Calculated properties

| Compound | Symmetry | Functional | Refractive index in the long-wavelength limit | High-frequency relative permittivity | Refractive index n (λ = 589 nm) | Optical birefringence (λ → ∞) | Birefringence (λ = 589 nm) | V-number |
|---|---|---|---|---|---|---|---|---|
| NaGa(TeO3)2 | Pbca | r2SCAN shifted to the HSE06 gap | 2.02 | 4.09 | 2.08 | 0.102 | 0.113 | 25 |